Calculated properties

Task: estimate the SevenNet-0 (machine-learned potential) result for a substitutional Ru impurity at the Ta site (RuTa) in rock-salt TaC (substituted fraction x = 1/16).
Answer: substitution energy 3.1 eV

Q: What does HSE give for a neutral Ga monovacancy (VGa) (11-fold site) in Ga₄Ir₂Sc (space group R3̄m) (49-atom cell, μi = μi(pure element)) (remark: doubtful: it includes the strain energy of another functional's geometry)?
A: The defect formation energy is 1.9 eV.